Calculated properties

r2SCAN+rVV10 gives TaMo3Ir8Co4 (Cm) a density of states within about 0.4 eV of the Fermi energy of 0.704 states/eV per atom.

HSE gives Hf substituting for Zr in ZrTi2AgN (P4/mmm) (12.5% Hf) a density of states within about 0.4 eV of the Fermi energy of 0.512 states/eV per atom.

HSE gives monoclinic BaNi<sub>3</sub>P<sub>2</sub> (#12) a density of states within about 0.4 eV of the Fermi energy of 0.474 states/eV per atom.

HSE gives Ni substituting for Pd (next to 12 Pd) in FePd7 (Fmmm) (1 in 28) a density of states within about 0.4 eV of the Fermi energy of 0.473 states/eV per atom, a spin polarization near the Fermi level of -53.77 %, a net spin magnetic moment per cell of 25.06 μ_B and a largest single-site spin moment (m<sub>max</sub>) of 3.852 μ_B.